First-principles data

Q: What does PBEsol on HSE06 geometries give for Mn_{Hf} in monoclinic HfO2 (charge -2, spin 5/2, about C1 symmetry, nucleus: Hf with 7 O at 1.96 to 2.28 Å, 3.83 Å from the atom with the most spin)?
A: The net unpaired spin inside the atomic Voronoi polyhedron is 0.015 electrons.